Compound & Space group & Case & Method & Remark & Substitution energy [eV] \\
\hline
L12 Pd$_3$V & - & Pb substituting for vanadium, 1-in-8 replacement & DFT-PBEsol & not the ground state & -0.03 \\
Ag2CuPSe4 & I-4 & As substituting for P, 1 in 5 & DFT-r2SCAN & - & 0.27 \\